(1 0 0) tetragonal CaO2Y2 surface (space group No. 139), 9.7 Å film by SevenNet-0 (machine-learned potential) → surface energy γ 0.5 J/m²
Ti4WRu3 (space group P4/mmm), (110) surface, 10.8 Å film by SG4 (remark: doubtful: it includes the strain energy of another functional's geometry) → surface energy γ 3.0 J/m²
(0 1 0) orthorhombic MgRhSi2 surface (space group No. 63), 4.5 Å film by r2SCAN+D3(BJ)-ATM → surface energy γ 1.5 J/m²
(11-20) hexagonal BrHOSr surface (space group No. 186), 6.2 Å film by WC → surface energy γ 0.5 J/m²
(1 0 1) tetragonal FeMg4Rh5 surface (space group No. 123), 9.0 Å film by r2SCAN meta-GGA → surface energy γ 2.0 J/m²
(0 0 1) orthorhombic AuBaMg2 surface (space group No. 63), 8.4 Å film by PBEsol+D3 (remark: doubtful: it includes the strain energy of another functional's geometry) → surface energy γ 1.0 J/m²
cubic Ag (elemental silver) (space group No. 225), (3 1 1) face, 15.9 Å film by BLYP (remark: doubtful: it includes the strain energy of another functional's geometry) → surface energy γ 0.4 J/m² [expt.: Ag (Fm-3m): mean surface energy = 1.14 J/m²]
(0 1 0) monoclinic IrNiY2 surface (space group No. 11), 4.1 Å film by PET-OMat-S (machine-learned potential) → surface energy γ 1.2 J/m²
(1 1 0) tetragonal BaMg surface (space group No. 123), 12.2 Å film by rev-vdW-DF2 (remark: doubtful: it includes the strain energy of another functional's geometry) → surface energy γ 0.5 J/m²
(1 1 0) cubic AlMnPtRh surface (space group No. 216), 6.4 Å film by PET-OMat-S (machine-learned potential) → surface energy γ 1.6 J/m²
(10-10) rhombohedral ordered Hg0.5Zn0.5O surface (space group No. 166), 5.5 Å film by r2SCAN+D3(BJ) → surface energy γ 0.8 J/m²
(0 0 1) monoclinic C4Nb2Ti3 surface (space group No. 12), 19.6 Å film by GGA-PBEsol → surface energy γ 2.6 J/m²